Simulation summary

Task: estimate the r²SCAN+rVV10 result for 2H graphite (carbon) (started as P63/mmc).
Answer: wavenumber of the lowest-lying optical phonon at the Brillouin zone centre (negative if imaginary) 46.54 1/cm

Task: estimate the DFT-PBEsol result for GdNi4In (F-43m).
Answer: wavenumber of the lowest-lying optical phonon at the Brillouin zone centre (negative if imaginary) 116.5 1/cm